DFT results

Compound & System & Theory & Remark & Lowest-formation-energy charge state at the VBM of monoclinic HfO₂ [e] & Thermodynamically stable charge q with EF at EC of monoclinic HfO₂ [e] \\
\hline
V_O near the m-HfO₂(001)/a-SiO₂ interface & depth in a-SiO₂ = 2.0 Å, relative to interface 1 & r2SCAN meta-GGA & one site in one model; shallow levels aren't counted; a nearby site is lower; a lower state of another sort isn't counted & 2 & 0.00 \\